Calculated properties

Compound, Symmetry, System, Functional, Remark, Result
polar o-phase (Pca21) HfO2 (100) film with 8 layers of metal ions and vacuum on both sides, -, "polar c axis, optimized in-plane lattice constants, as-cut surface areas used, unpassivated", HSE06 on r2SCAN+rVV10 geometries, this method missed its lab check; the k-mesh can miss a band edge, ionisation energy from the bulk band edge (mean of both faces) 9.03 eV
elementary step Al(C2H5)3* → Al(C2H5)2* + C2H5* over the Al/Sc termination of Al3Sc(111) after deposition of 16.4 Al atoms per nm², -, slab area 1.16 × 10⁻¹⁴ cm² per cell, r2SCAN+rVV10//rev-vdW-DF2, the same calculation in rev-vdW-DF2 missed its lab check on clean surfaces' barriers, "apparent activation energy relative to the gas-phase reactant -1.31 eV; ETS(covered) − ETS(clean), both relative to the gas phase 0.03 eV"
wurtzite GaN doped with Zn on 12.5% of cation sites and charge-compensated by vacancies on 4.17% of the N sites, -, "stress-free, Ga42Zn6N46 SQS supercell, one configuration, monodomain", DFT (LDA), not checked against measurements, "stress-form piezoelectric constant (e33) 0.81 C m⁻²; stress-form piezoelectric constant (e31) -0.47 C m⁻²; stress-form piezoelectric constant (e15) -0.32 C m⁻²; e31,f -0.69 C m⁻²"
aluminum-doped tetragonal ZrO2 (space group P42/nmc) with Al on 6.25% of its cation sites and compensating vacancies on 1.56% of its O sites, -, "lattice-matched to the polar phase's (001) plane under +1% biaxial strain, own minimum-energy orientation, cation disorder from a single Zr30Al2O63 SQS", r2SCAN+rVV10, "not checked against measurements; the tetragonal cell is distorted, and is tetragonal only on average", mean optical dielectric constant 4.89
α-cristobalite SiO2(101) surface with 2.4 OSi(CH3)3 and 2.4 OH groups per nm², -, "surface O atom (bonded to H and Si, and to Hf of the adsorbate; 3.4 Å below the adsorbate-free surface's top heavy atom) beside intact adsorbed HfCl4, θ = 0.61 nm⁻²", PBEsol ΔSCF on r2SCAN+rVV10 geometries, "its lab check passed, but had no case like this; one of several forms of this termination", O 1s core-electron binding energy (CEBE) from the adsorbate-free substrate's vacuum level on a scale anchored to one measured line 538.74 eV; O 1s binding energy shift relative to the substrate peak 1.52 eV
"tetragonal (P42/nmc) HfO2 co-doped with La on 6.25% and Si on 3.12% of the cation sites, with compensating vacancies on 1.56% of the O sites", -, "zero stress, one Hf29La2SiO63 special quasirandom structure (SQS)", r2SCAN+rVV10, "the tetragonal cell is distorted, and is tetragonal only on average", La effective coordination number 7.6; average first-shell bond length of La 2.420 Å; Hf effective coordination number 6.5; average first-shell bond length of Hf 2.132 Å; Si effective coordination number 4.0; average first-shell bond length of Si 1.659 Å
"initially bare monoclinic ZrO2(-111), after replacing 10.5 O per nm² by 2 F each", -, "reaction O(surface) + 2 HF(g) → 2 F(surface) + H2O(g), 1.33 nm² cell", rev-vdW-DF2//r2SCAN+rVV10, "not checked against measurements; a rebuilt layer, which a real surface needn't reach", mean differential reaction energy over the range from zero to this coverage -1.46 eV; mean energy change of the reaction on going from 6.8 nm⁻² to this coverage -1.11 eV
TaF⁺ + OH⁻ channel in the electron-impact ion-pair dissociation of gas-phase TaF(OH), -, -, r2SCAN-D4//ωB97X-D3(BJ), not checked against measurements; a ground state's spin is unsure, thermodynamic threshold energy at 0 K 11.53 eV
Al, No. 225, "vacancy-mediated Al self-diffusion, path: a nearest-neighbour hop", RPBE, the same calculation in PBEsol missed its lab check, "lowest eigenvalue of the saddle-point elastic dipole tensor relative to the orientation-averaged ground state (positive for lattice expansion) 0.1 eV; ΔP2 (ΔP1 ≤ ΔP2 ≤ ΔP3), principal values of the saddle-point elastic dipole minus the orientation-averaged ground-state dipole, positive = expansive 0.5 eV; largest eigenvalue of ΔPij = Pij(saddle) − ⟨Pij(ground state)⟩ averaged over orientations (positive for lattice expansion) 4.3 eV"
gas-phase dissociation PMe2(NHtBu) → PMe2 + NHtBu, -, -, ωB97M-V//ωB97X-D3(BJ), not checked against measurements, bond dissociation energy at 0 K 3.29 eV
Ni2Si, Pnma, "interstitial C, most stable site, C next to 2 Si and 4 Ni", DFT-r2SCAN, "rough, from a coarse k-mesh", relaxation volume 8.8 Å3
Al1 N1, No. 186, "B4 structure, uniaxial strain εzz with z ⊥ (11-20), εxx = εyy = 0", DFT-r2SCAN, past the first instability in r2SCAN, "in-plane normal stress in the [0001] direction at the highest stress (tensile positive, compressive negative) 15.1 GPa; tension-positive in-plane direct stress at right angles to [0001] at the highest stress reached 18.0 GPa; d_min(Al–N) at peak stress (neighbor pairs of the unstrained lattice) 1.92 Å; d_max(Al–N) at peak stress over pairs that are neighbors at zero strain 2.22 Å"
zinc-blende ZnS, -, "O hopping between interstitial positions, path: the lowest for long-range travel, charge 0", DFT-HSE06, not checked against measurements, "migration barrier 1.69 eV; migration volume (positive if pressure raises the barrier) -0.2 Å3; dE_m/dε for in-plane biaxial strain, (001) plane (ε > 0 in tension, min. over orientations) -21 meV/%; highest slope of migration energy vs. tensile biaxial strain in the (001) plane among hop orientations 44 meV/%; (∂Em/∂ε)_min over orientations, uniaxial stress along [110], tension positive -10 meV/%; maximum strain derivative of the migration barrier over orientations, uniaxial stress along [110] (tensile strain positive) 27 meV/%"
bare (110) face of tungsten, -, "inhibitor layer of 1-octanethiol (bound by OctSH → C8H17S* + ½ H2), 1.48 nm² of surface per supercell", r2SCAN+rVV10, this method missed its lab check on layers' densities and losses, "saturation density of molecules, until sites are exhausted or further molecules bind over 2.0 eV more weakly than the first 6.1 molecules per nm²"
non-crystalline In-Ga oxide of metal composition In:Ga = 1:1, -, "O atom (bonded to 3 In and 1 Ga; 2.88 Å from the defect) at an O vacancy holding one H (charge +1; as H on metal; the missing O was bonded to 3 In; nearest metals In at 2.0 Å, In at 2.1 Å, In at 2.5 Å, Ga at 3.2 Å and In at 3.5 Å)", DFT-r2SCAN, "not checked against measurements; a learned potential made the glass; without the cell's charged background, about 0.2 eV higher per unit of positive charge; with the core hole its sign may differ", "initial-state O 1s core-level shift (CLS) from the mean O binding energy in the defect-free film 0.18 eV; O 1s binding energy shift in the initial-state approximation, relative to the same atom without the defect 0.13 eV"
aqueous-phase hydrolysis of the Si-O linkage by H3O⁺ in the Si(OH)2F-OSiH3 cluster representing SiO2, -, "1 further explicit water, etchant at 1 mol/L, associative path", ωB97M-V/C-PCM//B3LYP-D4, "this method missed its lab check; in ωB97M-V/SMD it lies below a neighboring minimum, so is no barrier from that side; with so few waters the separated reactants lie too high, so the etchant seems too reactive", G(TS1) − G(separated reactants) for Si–O bond formation with H transfer at 25 °C 68.2 kJ/mol